Compound & Symmetry & Case & Method & VBM depth below vacuum [eV] \\
\hline
CsTlClI(110) slab & P4mm & 10.6 Å film & PBE & 5.03 \\